HSE06 on r²SCAN geometries gives a Ga atom (bonded to 5 O; 3.70 Å from the defect) at an O vacancy holding one H (charge +1; as H on metal; the missing O was bonded to 3 Ga; nearest metals Ga at 1.9 Å, Ga at 2.1 Å, Ga at 2.4 Å, Ga at 3.4 Å and Ga at 3.6 Å) in amorphous In-Ga oxide (In:Ga = 1:5) (remark: such values missed their lab check; a learned potential made the glass; includes a lasting rearrangement of the glass) a ⁷¹Ga quadrupole coupling constant (C_Q) of -12.9 MHz.

HSE06 on r²SCAN geometries predicts that a Ga atom (bonded to 5 O; 3.39 Å from the defect) at interstitial H (charge -1; as H on metal; nearest metals Ga at 1.5 Å, Ga at 2.6 Å, Ga at 2.6 Å, Ga at 2.7 Å and Ga at 3.4 Å) in Ga2O3 in the amorphous phase (remark: such values missed their lab check; a learned potential made the glass; usually not the lowest form at this charge) has a ⁷¹Ga quadrupole coupling constant (C_Q) of -28.1 MHz.